DFT results

According to DFT (r2SCAN), the O atom (of those within 4 Å) whose 1s level changes most at an O vacancy (charge +2) in amorphous phase of In-Ga-Zn-O with 2:1:2 cation stoichiometry (remark: such values missed their lab check; a learned potential made the glass; some sites include a lasting rearrangement of the glass) has an average magnitude of C_Q = e²qQ/h for ¹⁷O across 16 sites of 3.95 MHz, a lower end of the range of ¹⁷O C_Q magnitudes across 16 sites of 1.62 MHz, a ¹⁷O NMR quadrupolar coupling magnitude abs(C_Q), highest of 16 sites of 6.18 MHz and a ¹⁷O C_Q magnitude std. dev. (1σ, 16 sites) of 1.42 MHz.